Simulation summary

1. Sr3AlZrTaO9 (space group P3m1): r2SCAN ρ 6.21 g/cm^3, energy relative to competing phases 25 meV atom⁻¹, atomization energy per atom 6.63 eV/atom
2. Na2Sc24Sb6N21 (space group P-31m): r2SCAN ρ 4.76 g/cm^3, energy relative to competing phases 50 meV atom⁻¹, atomization energy per atom 5.89 eV/atom, total density of states (TDOS) at EF 0.16 per eV per atom
3. Rb2CeS3 (space group C2/m): r²SCAN+rVV10 ρ 3.76 g/cm^3, energy relative to competing phases -25 meV atom⁻¹, atomization energy per atom 4.35 eV/atom
4. Bi2In3O4F7 (space group Aem2): r²SCAN+rVV10 ρ 7.82 g/cm^3, energy relative to competing phases 54 meV atom⁻¹, atomization energy per atom 4.24 eV/atom
5. Fe2Cr3O12 (space group P-1): r²SCAN+U ρ 3.34 g/cm^3, energy relative to competing phases 18 meV atom⁻¹
6. Cu2HgGeTe2S2 (space group Fmm2): r2SCAN ρ 6.18 g/cm^3, energy relative to competing phases 81 meV atom⁻¹, atomization energy per atom 3.04 eV/atom
7. Tl4Cu5Sc9S18 (space group P31m): r²SCAN+rVV10 ρ 4.53 g/cm^3, energy relative to competing phases 48 meV atom⁻¹, atomization energy per atom 4.93 eV/atom
8. ZnGe2 (space group Cmcm): r2SCAN ρ 5.51 g/cm^3, energy relative to competing phases 167 meV atom⁻¹, atomization energy per atom 2.91 eV/atom, total density of states (TDOS) at EF 0.21 per eV per atom
9. ScHf5Pd16Si7 (space group I4mm): r2SCAN ρ 10.59 g/cm^3, energy relative to competing phases 57 meV atom⁻¹, atomization energy per atom 5.45 eV/atom, total density of states (TDOS) at EF 0.39 per eV per atom
10. SrGaAlSiO6 (space group P2_1/c): r2SCAN ρ 4.51 g/cm^3, energy relative to competing phases 54 meV atom⁻¹, atomization energy per atom 5.94 eV/atom
11. polydymite (trinickel tetrasulfide): r2SCAN ρ 4.84 g/cm^3, energy relative to competing phases -23 meV atom⁻¹, atomization energy per atom 4.17 eV/atom, total density of states (TDOS) at EF 0.41 per eV per atom; vs lab value: density 4.77 g/cm³ (cubic, 298 K)
12. Pb11In6SnTe12I6 (space group Cm): r²SCAN+rVV10 ρ 7.21 g/cm^3, energy relative to competing phases 64 meV atom⁻¹, atomization energy per atom 3.00 eV/atom
13. Mg2Pd5Hg5Te2 (space group Cmcm): r2SCAN ρ 10.88 g/cm^3, atomization energy per atom 2.61 eV/atom, total density of states (TDOS) at EF 0.24 per eV per atom
14. LiZn2VMoO8 (space group R3): r2SCAN ρ 3.56 g/cm^3, energy relative to competing phases 47 meV atom⁻¹, atomization energy per atom 5.01 eV/atom
15. ZrCuSiAs-type LaZnAsO: r2SCAN ρ 6.44 g/cm^3, energy relative to competing phases -132 meV atom⁻¹, atomization energy per atom 4.86 eV/atom
16. Ca6Lu2O9 (space group P-3m1): r2SCAN ρ 5.28 g/cm^3, energy relative to competing phases 34 meV atom⁻¹, atomization energy per atom 6.12 eV/atom
17. Ta4Pt3Se6S8 (space group P-3): r2SCAN ρ 7.41 g/cm^3, energy relative to competing phases 11 meV atom⁻¹, atomization energy per atom 5.02 eV/atom, total density of states (TDOS) at EF 0.39 per eV per atom
18. Lu2Zn4HfO4S5 (space group C222): r2SCAN ρ 6.01 g/cm^3, energy relative to competing phases 66 meV atom⁻¹, atomization energy per atom 5.14 eV/atom
19. CrB-type niobium monoboride: r2SCAN ρ 7.54 g/cm^3, atomization energy per atom 7.16 eV/atom, total density of states (TDOS) at EF 0.233 per eV per atom; vs lab value: density 7.57 g/cm³ (δ, orthorhombic, theoretical density from lattice)
20. Pt8Pb (space group P-3m1), no spin: r2SCAN ρ 20.25 g/cm^3, atomization energy per atom 5.38 eV/atom, total density of states (TDOS) at EF 1.299 per eV per atom
21. chalcostibite copper antimony disulfide (space group Pnma): rev-vdW-DF2 ρ 4.99 g/cm^3, energy relative to competing phases 78 meV atom⁻¹; vs lab value: density 5.01 g/cm³ (chalcostibite, calculated from X-ray cell)
22. zinc-blende cadmium telluride: r²SCAN+rVV10 ρ 5.75 g/cm^3, atomization energy per atom 2.43 eV/atom; vs lab value: density 5.85 g/cm³ (cubic), cohesive energy 99 kcal/mol, or 2.15 eV per atom (ZnS type, atomization enthalpy at 298 K, thermochemical cycle)
23. luzonite-type In0.75Ga0.25As (space group P-43m): r²SCAN+rVV10 ρ 5.56 g/cm^3, energy relative to competing phases 15 meV atom⁻¹, atomization energy per atom 3.27 eV/atom
24. Ba9Bi2Te6 (space group P2_1/c): r²SCAN+rVV10 ρ 5.26 g/cm^3, energy relative to competing phases 46 meV atom⁻¹, atomization energy per atom 4.17 eV/atom